Computed values

compound & functional & remark & out-of-plane migration barrier through the layer, starting at the deepest site [eV] \\
\hline
one Cr atom on suspended single-layer 1H-MoTe$_2$ containing one Mo vacancy & rev-vdW-DF2 on r²SCAN+rVV10 geometries & not checked against measurements; leaving the opening costs more & 4.92 \\